First-principles data

Within DFT-LDA, a neutral missing S atom in AlPSSe3 [P1, no. 1] (36-atom cell, from the pure elements) (remark: doubtful: it includes the strain energy of another functional's geometry) is found to have a formation enthalpy of 2.0 eV.
Within r2SCAN meta-GGA, neutral antisite La on the Al sublattice (4-fold site) in La2AuZn4Al3 [P-4m2, no. 115] (30-atom cell, from the pure elements) is found to have a formation enthalpy of 1.0 eV.
A neutral missing As atom (next to 4 Al) in ordered Ga0.375Al0.625P0.5As0.5 [R3m, no. 160] (48-atom cell, from the pure elements) was studied in GGA-PBEsol, where its formation enthalpy equals 3.7 eV.
Neutral C at an interstitial site in TiNb2WAl12 [Cmm2, no. 35] (48-atom cell, from the pure elements) was studied in r2SCAN meta-GGA, where its formation enthalpy equals 1.4 eV.
Within r2SCAN meta-GGA, a neutral missing Ge atom in BaAuAgGe2 [I-4m2, no. 119] (25-atom cell, from the pure elements) is found to have a formation enthalpy of 1.0 eV.
A neutral Mg-on-Sr antisite in Sr2MgGa3Sn4 [P-4m2] (30-atom cell, from the pure elements) was studied in r2SCAN+SOC (remark: doubtful: it includes the strain energy of another functional's geometry), where its formation enthalpy equals 2.5 eV.
Neutral antisite Zr on the Bi sublattice in Zr4ZnC2Bi [P-6m2, no. 187] (32-atom cell, from the pure elements) was studied in r2SCAN meta-GGA, where its formation enthalpy equals 1.1 eV.
Within r2SCAN+D3(BJ), neutral B at an interstitial site in CaY2SnN [P4/mmm, no. 123] (30-atom cell, from the pure elements) is found to have a formation enthalpy of 1.2 eV.